Computed values

Substitutional Li on the Al site paired with substitutional Li on the Al site in AlN (aluminum nitride) (charge -1, spin 1/2, about C1 symmetry, nucleus: N with 1 N at 1.40 Å, 2 Al at 1.93 to 1.94 Å and 1 Li at 2.03 Å, 1.4 Å from the atom with the most spin) was studied in PBEsol on HSE06 geometries (remark: the ground state is unsure), where its isotropic ¹⁴N hyperfine coupling a equals 8.26 MHz, its axial ¹⁴N hyperfine coupling b (A∥ = a + 2b) equals 17.8 MHz and its net spin on the atom (in its Voronoi cell) equals 0.353 electrons.